Calculated properties

TaRu3 (P-6m2)
functional: revTPSS
magnetic moment: 0.00 μ_B/atom